{"compound": "full-Heusler Co₂FeSi", "system": "Ge_Fe center, 1 in every 8 substituted", "method": "HISS", "D(E) averaged from about 0.4 eV below to about 0.4 eV above EF [states/eV per atom]": 0.105, "degree of spin polarisation around EF [%]": 99.71, "net spin magnetic moment per cell [μ_B]": 44, "maximum spin magnetic moment on a single atom [μ_B]": 3.375}